[MACE-MPA-0 (machine-learned potential)] Ag3Pd12Rh in P4/mmm, point defect V_Pd⁰ (site 4 of 5), 32-atom host supercell, chemical potentials taken from the elemental phases: formation energy E_f = 1.20 eV
[r2SCAN] VTi3Hf3N7 in R3m, point defect Mo_Hf (site 1 of 3), 11.1% Mo doping (remark: doubtful: the cells may differ in a second way, such as a distortion that only some of them made, so their differences needn't come from the stated change): unit cell dimension a = 3.082 Å, lattice parameter c = 52.41 Å, doped-site bond distance d_avg, averaged over the 6 nearest neighbours = 2.243 Å, relative change in volume per atom = -0.366 %